Simulation summary

## wurtzite Al$_{0.67}$Sc$_{0.33}$N with substitutional Zn on 18.8% of cations, charge-compensated by N vacancies on 6.25% of the N sublattice, stress-free, one quasi-random Al23Sc16Zn9N45 cell, uniform polarization reversal through the layered hexagonal structure
DFT (PBEsol) results
spontaneous polarisation along c, taken as half the switched charge: 78.6 μC/cm²

## wurtzite Al$_{0.67}$Sc$_{0.33}$N in which Mg replaces 8.33% of the cations and O replaces 8.33% of the anions, stress-free, one quasi-random Al28Sc16Mg4N44O4 cell, uniform polarization reversal through the layered hexagonal structure
r2SCAN+rVV10 results
spontaneous polarisation along c, taken as half the switched charge: 100.0 μC/cm²
mean anion travel with respect to the cation sublattice: 0.986 Å
effective charge per anion over the polarisation reversal path: -2.94 e

## wurtzite Al$_{0.67}$Sc$_{0.33}$N containing 16.7 at.% boron relative to total cations, (0001) film at -3% biaxial strain, one quasi-random Al24Sc16B8N48 cell, uniform polarization reversal through the layered hexagonal structure
DFT-LDA results
spontaneous polarisation along c, taken as half the switched charge: 119.1 μC/cm²

## wurtzite Al$_{0.75}$Sc$_{0.25}$N containing 8.33 at.% gallium relative to total cations, (0001) film at 0% biaxial strain, one quasi-random Al32Sc12Ga4N48 cell, uniform polarization reversal through the layered hexagonal structure
DFT (r2SCAN) results
spontaneous polarisation along c, taken as half the switched charge: 118.4 μC/cm²

## wurtzite Al$_{0.67}$Sc$_{0.33}$N containing 8.33 at.% yttrium relative to total cations, (0001) film at -1% biaxial strain, one quasi-random Al28Sc16Y4N48 cell, uniform polarization reversal through the layered hexagonal structure
DFT (PBEsol) results
spontaneous polarisation along c, taken as half the switched charge: 106.4 μC/cm²

## wurtzite GaN with Sc on 4.17% of the cation sites, stress-free, one quasi-random Ga46Sc2N48 cell, uniform polarization reversal through the layered hexagonal structure
DFT (PBEsol) results
spontaneous polarisation along c, taken as half the switched charge: 132.1 μC/cm²

## wurtzite AlN with compensating vacancies on 4.17% of the cation sites and compensating vacancies on 4.17% of the N sites, stress-free, Al46N46 cell, uniform polarization reversal through the layered hexagonal structure
DFT (PBEsol) results
spontaneous polarisation along c, taken as half the switched charge: 114.8 μC/cm²

## wurtzite AlN in which Mg replaces 4.17% of the cations and O replaces 4.17% of the anions, stress-free, one quasi-random Al46Mg2N46O2 cell, uniform polarization reversal through the layered hexagonal structure
r2SCAN+rVV10 results
spontaneous polarisation along c, taken as half the switched charge: 131.6 μC/cm²
mean anion travel with respect to the cation sublattice: 1.171 Å
effective charge per anion over the polarisation reversal path: -2.93 e

## polar orthorhombic (Pca21) ZrO$_{2}$, stress-free, uniform polarization reversal with the polar and spacer layers swapping roles
DFT-LDA results
remark: not checked against measurements
spontaneous polarisation along c, taken as half the switched charge: 56.4 μC/cm²

## wurtzite Al$_{0.67}$Sc$_{0.33}$N containing 12.5 at.% boron relative to total cations, stress-free, one quasi-random Al26Sc16B6N48 cell, uniform polarization reversal through the layered hexagonal structure
DFT-LDA results
spontaneous polarisation along c, taken as half the switched charge: 98.8 μC/cm²

## wurtzite AlN with Sc on 33.3% of the cation sites, (0001) film at -1% biaxial strain, one quasi-random Al32Sc16N48 cell, uniform polarization reversal through the layered hexagonal structure
DFT-LDA results
spontaneous polarisation along c, taken as half the switched charge: 116.3 μC/cm²

## wurtzite AlN containing 41.7 at.% yttrium relative to total cations, stress-free, one quasi-random Al28Y20N48 cell, uniform polarization reversal through the layered hexagonal structure
DFT (PBEsol) results
spontaneous polarisation along c, taken as half the switched charge: 97.1 μC/cm²

## wurtzite AlN with Gd on 16.7% of the cation sites, (0001) film at +2% biaxial strain, one quasi-random Al40Gd8N48 cell, uniform polarization reversal through the layered hexagonal structure
r2SCAN+rVV10 results
spontaneous polarisation along c, taken as half the switched charge: 111.5 μC/cm²
mean anion travel with respect to the cation sublattice: 1.083 Å
effective charge per anion over the polarisation reversal path: -3.03 e

## wurtzite GaN with Y on 50% of the cation sites, stress-free, one quasi-random Ga24Y24N48 cell, uniform polarization reversal through the layered hexagonal structure
DFT (PBEsol) results
spontaneous polarisation along c, taken as half the switched charge: 83.4 μC/cm²

## wurtzite ZnO containing 66.7 at.% magnesium relative to total cations, (0001) film at 0% biaxial strain, one quasi-random Mg32Zn16O48 cell, uniform polarization reversal through the layered hexagonal structure
DFT (PBEsol) results
spontaneous polarisation along c, taken as half the switched charge: 78.2 μC/cm²

## wurtzite Al0.75Sc0.25N with B on 12.5% of the cation sites, stress-free, one quasi-random Al30Sc12B6N48 cell, uniform polarization reversal through the layered hexagonal structure
DFT-LDA results
spontaneous polarisation along c, taken as half the switched charge: 113.3 μC/cm²

## wurtzite ZnO containing 50 at.% magnesium relative to total cations, stress-free, one quasi-random Zn24Mg24O48 cell, uniform polarization reversal through the layered hexagonal structure
DFT-LDA results
spontaneous polarisation along c, taken as half the switched charge: 82.7 μC/cm²

## wurtzite AlN containing 4.17 at.% boron relative to total cations, (0001) film at +3% biaxial strain, one quasi-random Al46B2N48 cell, uniform polarization reversal through the layered hexagonal structure
r2SCAN+rVV10 results
spontaneous polarisation along c, taken as half the switched charge: 123.2 μC/cm²
mean anion travel with respect to the cation sublattice: 1.070 Å
effective charge per anion over the polarisation reversal path: -3.04 e

## wurtzite AlN containing 8.33 at.% yttrium relative to total cations, stress-free, one quasi-random Al44Y4N48 cell, uniform polarization reversal through the layered hexagonal structure
DFT (r2SCAN) results
spontaneous polarisation along c, taken as half the switched charge: 126.7 μC/cm²

## wurtzite AlN with Y on 16.7% of the cation sites, stress-free, one quasi-random Al40Y8N48 cell, uniform polarization reversal through the layered hexagonal structure
r2SCAN+rVV10 results
spontaneous polarisation along c, taken as half the switched charge: 120.0 μC/cm²
mean anion travel with respect to the cation sublattice: 1.147 Å
effective charge per anion over the polarisation reversal path: -2.98 e

## wurtzite AlN containing 33.3 at.% yttrium relative to total cations, stress-free, one quasi-random Al32Y16N48 cell, uniform polarization reversal through the layered hexagonal structure
DFT-LDA results
spontaneous polarisation along c, taken as half the switched charge: 105.6 μC/cm²

## wurtzite GaN containing 16.7 at.% boron relative to total cations, (0001) film at 0% biaxial strain, one quasi-random Ga40B8N48 cell, uniform polarization reversal through the layered hexagonal structure
DFT (PBEsol) results
spontaneous polarisation along c, taken as half the switched charge: 142.2 μC/cm²

## wurtzite GaN containing 8.33 at.% boron relative to total cations, (0001) film at +1% biaxial strain, one quasi-random Ga44B4N48 cell, uniform polarization reversal through the layered hexagonal structure
DFT (PBEsol) results
spontaneous polarisation along c, taken as half the switched charge: 134.2 μC/cm²

## wurtzite GaN containing 33.3 at.% scandium relative to total cations, (0001) film at +2% biaxial strain, one quasi-random Ga32Sc16N48 cell, uniform polarization reversal through the layered hexagonal structure
DFT (PBEsol) results
spontaneous polarisation along c, taken as half the switched charge: 105.6 μC/cm²

## wurtzite AlN containing 16.7 at.% yttrium relative to total cations, (0001) film at +1% biaxial strain, one quasi-random Al40Y8N48 cell, uniform polarization reversal through the layered hexagonal structure
r2SCAN+rVV10 results
spontaneous polarisation along c, taken as half the switched charge: 114.9 μC/cm²
mean anion travel with respect to the cation sublattice: 1.101 Å
effective charge per anion over the polarisation reversal path: -3.01 e

## wurtzite Ga$_{0.75}$Sc$_{0.25}$N containing 16.7 at.% yttrium relative to total cations, stress-free, one quasi-random Ga28Sc12Y8N48 cell, uniform polarization reversal through the layered hexagonal structure
DFT (PBEsol) results
spontaneous polarisation along c, taken as half the switched charge: 103.2 μC/cm²

## wurtzite ZnO containing 16.7 at.% magnesium relative to total cations, stress-free, one quasi-random Zn40Mg8O48 cell, uniform polarization reversal through the layered hexagonal structure
DFT (PBEsol) results
spontaneous polarisation along c, taken as half the switched charge: 84.2 μC/cm²

## wurtzite Al0.75Sc0.25N with Mg on 4.17% of the cation sites and O on 4.17% of the anion sites, stress-free, one quasi-random Al34Sc12Mg2N46O2 cell, uniform polarization reversal through the layered hexagonal structure
DFT (PBEsol) results
spontaneous polarisation along c, taken as half the switched charge: 112.7 μC/cm²

## wurtzite AlN with substitutional Zn on 6.25% of cations, charge-compensated by N vacancies on 2.08% of the N sublattice, stress-free, one quasi-random Al45Zn3N47 cell, uniform polarization reversal through the layered hexagonal structure
DFT (PBEsol) results
spontaneous polarisation along c, taken as half the switched charge: 127.7 μC/cm²

## wurtzite GaN with B on 4.17% of the cation sites, (0001) film at -1% biaxial strain, one quasi-random Ga46B2N48 cell, uniform polarization reversal through the layered hexagonal structure
DFT-LDA results
spontaneous polarisation along c, taken as half the switched charge: 143.1 μC/cm²

## wurtzite Al0.75Sc0.25N with B on 8.33% of the cation sites, (0001) film at -2% biaxial strain, one quasi-random Al32Sc12B4N48 cell, uniform polarization reversal through the layered hexagonal structure
DFT-LDA results
spontaneous polarisation along c, taken as half the switched charge: 131.8 μC/cm²

## wurtzite AlN with Ga on 16.7% of the cation sites, stress-free, one quasi-random Al40Ga8N48 cell, uniform polarization reversal through the layered hexagonal structure
DFT (r2SCAN) results
spontaneous polarisation along c, taken as half the switched charge: 135.1 μC/cm²